Computed values

* low-density amorphous InGaZnO₄ (4.75 g/cm³), Ga atom (bonded to 4 O; 3.88 Å from the defect) at an O vacancy (charge 0; the missing O was bonded to 2 In and 1 Ga; nearest metals Ga at 1.4 Å, In at 1.7 Å, In at 2.3 Å, Ga at 3.3 Å and Zn at 3.8 Å): LAK on r2SCAN geometries (remark: such values missed their lab check; a learned potential made the glass; the sign means little, as η is near 1) ⁷¹Ga quadrupolar coupling constant C_Q 22.3 MHz